am-SiO₂ with a surface OH concentration of 4.1 per nm², C atom (in C8H25N4Sn; bonded to 3 H and N; one of 8 alike) of reacted Sn(NMe2)4 (turned into C8H25N4Sn (with H from the slab, on O)), areal coverage of 0.69 per square nanometer; HSE06 ΔSCF on r2SCAN+rVV10 geometries (remark: its lab check passed, but had no case like this; one small patch, and a learned potential made the glass; the surface is metastable, as it has a lower form; other products may be lower); carbon 1s ionisation energy referred to the adsorbate-free surface's vacuum level after calibration against a single measured line: 291.27 eV
clean monoclinic HfO₂(1̄11) surface, C atom (bonded to 3 H and Si; one of 6 alike) of intact adsorbed SiMe3(NHSiMe3), areal coverage of 0.76 per square nanometer; PBEsol ΔSCF on r2SCAN+rVV10 geometries (remark: its lab check passed, but had no case like this; at best metastable, as a reacted form is lower); carbon 1s ionisation energy referred to the adsorbate-free surface's vacuum level after calibration against a single measured line: 289.88 eV
bare Ru(0001), C atom (in CH3; bonded to 3 H, and to 3 Ru of the surface) of reacted AlHMe2 (split into CH4Al (on Ru) and CH3 (on Ru)), coverage 0.99 per nm²; PBEsol ΔSCF on r2SCAN+rVV10 geometries (remark: its lab check passed, but had no case like this; other products may be lower); carbon 1s electron binding energy below the Fermi level after calibration against a single experimental peak: 284.22 eV
Mo(110) (clean surface), C atom (bonded to 3 H and C, and to Mo of the surface) of intact adsorbed acetylacetone (enol), areal coverage of 0.89 per square nanometer; PBEsol ΔSCF on r2SCAN+rVV10 geometries (remark: its lab check passed, but had no case like this); carbon 1s electron binding energy below the Fermi level after calibration against a single experimental peak: 285.11 eV